{"compound": "orthorhombic Al5Sb3Te3", "space_group": "Pmm2, No. 25", "method": "hybrid DFT (HSE06)", "calculated band gap [eV]": 1.48}
{"compound": "AgCrS2", "space_group": "R3m", "method": "DFT (r2SCAN)", "shear modulus μ [GPa]": 32, "elastic modulus (E) [GPa]": 86}
{"compound": "MnZrO3", "space_group": "R-3", "method": "r2SCAN+U", "maximum magnetic moment on an individual atom [μ_B]": 4.23, "μ_0M_s [T]": 0.00, "energy of the lowest non-ferromagnetic order relative to the ferromagnetic state [meV per magnetic atom]": -11}
{"compound": "hexagonal Zr2Mn12GaSn11(10-10) surface", "space_group": "P-6m2, No. 187", "method": "DFT (r2SCAN)", "surface energy per unit area [J m⁻²]": 1.00}
{"compound": "monoclinic NaCaMgAlSi4O12", "space_group": "C2, No. 5", "method": "diffusion Monte Carlo on cohesion (with LDA's fixed nodes, against r2SCAN)", "DMC correction to E_coh [eV atom⁻¹]": 0.01}
{"compound": "orthorhombic TaReSi(110) surface", "space_group": "Ima2, No. 46", "method": "DFT (r2SCAN)", "work function [eV]": 4.25}
{"compound": "rhombohedral K2LiAlH6", "space_group": "R-3m, No. 166", "method": "DFT (r2SCAN)", "mean atomic volume [Å^3/atom]": 12.1}
{"compound": "monoclinic Cu2Al2SeS3(11-1) surface", "space_group": "C2, No. 5", "method": "DFT (r2SCAN)", "surface energy per unit area [J m⁻²]": 0.58}
{"compound": "cubic MnB4", "space_group": "Im-3m, No. 229", "method": "PBEsol+DMFT at 600 K with a fixed double counting", "relative DMFT spectral weight of the magnetic ions at the poorer gap edge (taken as 0 for no gap or a gap set by a wide band) [%]": 0.00}
{"compound": "FeB-type MnB", "space_group": "Pnma", "method": "DFT (r2SCAN)", "relative gain in the moments on expanding the lattice by 1% in volume [%]": 0.85}
{"compound": "rhombohedral Mn2FeNbO6", "space_group": "R3, No. 146", "method": "a learned potential, Reuss's bound at 300 K, on a structure that the potential relaxed and DFT didn't", "bulk modulus in the Reuss approximation at 300 K computed with a machine-learned force field [GPa]": 163.5}
{"compound": "tetragonal CaTh4Pd15", "space_group": "P4/mmm, No. 123", "method": "the RPA on the volume (on r2SCAN's orbitals)", "equilibrium volume V_0 within the random phase approximation (RPA) [Å^3/atom]": 18.05}